compound & space group & case & method & remark & electron affinity [eV] & measured \\
\hline
β-OPb & Pbcm & 2D sheet, thickness 1 layer & r2SCAN+rVV10 & - & 1.92 & - \\
W2MoS6 & Cm & sheet, 1 layer & PBE+D3(BJ) & - & 3.95 & - \\
ordered HfSnSe$_{1.5}$S$_{2.5}$ & Cm & 2D sheet, 2L & HSEsol & doubtful & 6.36 & - \\
chalcopyrite AgInSe$_{2}$(110) slab & - & 8.8 Å thick layer & PBE+D3(BJ) & - & 4.58 & - \\
MgO$_{3}$Si(100) slab & C2/m & 12.3 Å thick layer & HSE06@PBE & - & 2.62 & - \\
ordered CdSe$_{0.8}$Te$_{0.2}$(100) slab & I-4m2 & 4.5 Å thick layer & revPBE & - & 3.56 & - \\
ordered ZnS$_{0.5}$Se$_{0.5}$(11-20) slab & P3m1 & 7.9 Å thick layer & DFT-PBE & - & 3.73 & - \\
BaSrCl4 & P4/mmm & (101) surface, 16.3 Å film & DFT-PBEsol & - & 2.01 & - \\
GeS$_{2}$ & P4$_{2}$/nmc & 2D sheet, 4L & PBE+D3(BJ) & - & 4.51 & - \\
Li2CN2 & I4/mmm & (100) surface, 3.7 Å film & DFT-PBE & - & 1.42 & - \\
CdHg$_{2}$SeTe$_{2}$(11-20) slab & P3m1 & 9.2 Å thick layer & DFT-PBE & - & 4.36 & - \\
layered alpha-AlLiO$_{2}$(11-20) slab & - & 4.2 Å thick layer & DFT-PBEsol & - & 2.75 & - \\
MoSe$_{2}$ & - & 2D sheet & optB88-vdW & - & 4.00 & - \\
rock-salt ClCs(110) slab & Fm-3m & 7.3 Å thick layer & DFT (LDA) & - & 1.73 & - \\
wurtzite MgTe(10-10) slab & P6$_{3}$mc & 12.0 Å thick layer & WC & - & 3.45 & - \\
M'-O$_{4}$TaY(010) slab & P2/c & 11.1 Å thick layer & DFT-PBEsol & - & 3.38 & - \\
BiSbSnTe$_{4}$ & R-3m & 2D sheet, thickness 1 layer & DFT (LDA) & - & 4.49 & - \\
O$_{5}$Sn$_{2}$Zn(001) slab & Cmcm & 15.6 Å thick layer & HSE06@PBE & - & 5.71 & - \\
AlGaInN$_{3}$(001) slab & P2$_{1}$ & 9.8 Å thick layer & DFT-PBE & - & 4.45 & - \\
rock-salt LaSb(110) slab & - & 4.6 Å thick layer & DFT-PBEsol & - & 3.18 & - \\
InN$_{3}$ScY(010) slab & Imm2 & 4.7 Å thick layer & DFT-HSE06 & - & 1.99 & - \\
Cs$_{2}$I$_{6}$Te(111) slab & Fm-3m & 13.4 Å thick layer & PBE0@PBE & - & 3.76 & - \\
GaSe & - & 2D sheet & WC & - & 3.55 & - \\
monoclinic HNaO(010) slab & P2$_{1}$/m & 15.2 Å thick layer & r2SCAN+D3(BJ) & - & 1.08 & - \\
Li2MnO2 & P-3m1 & (0001) surface, 15.7 Å film & PW91 & - & 0.63 & - \\
Cd$_{2}$MgO$_{3}$(11-20) slab & P3m1 & 7.0 Å thick layer & DFT-PBE & - & 4.48 & - \\
1T-HfSe$_{2}$ & - & 2D sheet, 4L & LAK & - & 4.95 & - \\
zinc-blende HgTe(110) slab & - & 9.4 Å thick layer & DFT-HSE06 & - & 4.19 & HgTe (F-43m): electron affinity 5.5 eV \\
ordered Mg$_{0.6}$Zn$_{0.4}$O(001) slab & Immm & 22.5 Å thick layer & PBE+D3(BJ) & - & 2.86 & - \\
Ga3Al2As5 & Cm & (010) surface, 6.0 Å film & HSE06@PBE & - & 4.68 & - \\
ilmenite-type LiNbO$_{3}$(0001) slab & R-3 & 9.5 Å thick layer & DFT-PBEsol & - & 2.73 & LiNbO3 (R3c): electron affinity 1.5 eV \\
SSeSn & P3m1 & 2D sheet, thickness 1 layer & DFT (LDA) & doubtful & 5.58 & - \\